r²SCAN with spin–orbit coupling predicts that AsSe2 (C2/m) (remark: The undoped crystal's own electrons and holes change the coefficient by 10 μV/K or more up to 10¹⁹ per cm³ at 900 K, and the second set's often at heavier doping and lower temperature too. Those values hang on the gap, and on giving electrons and holes the same relaxation time. r2SCAN usually makes a gap too narrow. HSE06 gives these bands a gap of 1.08 eV) has an intrinsic charge-carrier density (n_i, 600 K) of 5.7e+16 per cm³ and an intrinsic charge-carrier density (n_i, 900 K) of 1.3e+18 per cm³. r²SCAN with spin–orbit coupling gives wurtzite BP (P6_3mc) an intrinsic charge-carrier density (n_i, 600 K) of 3.5e+14 per cm³ and an intrinsic charge-carrier density (n_i, 900 K) of 3.4e+16 per cm³.